Computed values

Compound & Case & Method & Remark & Result \\
\hline
amorphous Ga-Zn oxide (Ga:Zn = 1:2) & O atom (bonded to 4 Zn; 2.89 Å from the defect) at an O vacancy (charge 0; the missing O was bonded to 1 Ga and 3 Zn; nearest metals Zn at 1.5 Å, Ga at 1.7 Å, Zn at 2.2 Å, Zn at 2.2 Å and Zn at 3.3 Å) & LAK on r²SCAN geometries & such values missed their lab check; a learned potential made the glass; the sign means little, as η is near 1 & quadrupole coupling C_Q of ¹⁷O -1.18 MHz \\
a-InGaO (In:Ga = 2:1) & O atom (bonded to 3 In and 1 Ga; 3.54 Å from the defect) at interstitial H (charge +1; as a hydroxyl; nearest metals In at 2.3 Å, In at 2.6 Å, In at 2.7 Å, In at 2.7 Å and Ga at 3.0 Å) & r2SCAN & such values missed their lab check; a learned potential made the glass & quadrupole coupling C_Q of ¹⁷O 2.73 MHz; field-gradient asymmetry η 0.69 \\
a-InZnO (In:Zn = 5:1) & O atom (bonded to 1 In and 3 Zn; 3.53 Å from the defect) at an O vacancy (charge +2; the missing O was bonded to 1 In and 2 Zn; nearest metals In at 2.2 Å, Zn at 2.3 Å, Zn at 2.5 Å, In at 3.2 Å and In at 3.7 Å) & LAK on r²SCAN geometries & such values missed their lab check; a learned potential made the glass & quadrupole coupling C_Q of ¹⁷O -2.95 MHz \\
amorphous oxide with a metal composition of In:Ga:Zn = 2:1:1 & O atom (bonded to 3 In and 1 Zn; 3.47 Å from the defect) at an O vacancy (charge +2; the missing O was bonded to 3 In and 1 Zn; nearest metals In at 2.2 Å, In at 2.4 Å, In at 2.4 Å, Zn at 2.9 Å and Ga at 3.5 Å) & LAK on r²SCAN geometries & such values missed their lab check; a learned potential made the glass; includes a lasting rearrangement of the glass; the sign means little, as η is near 1 & quadrupole coupling C_Q of ¹⁷O -2.21 MHz \\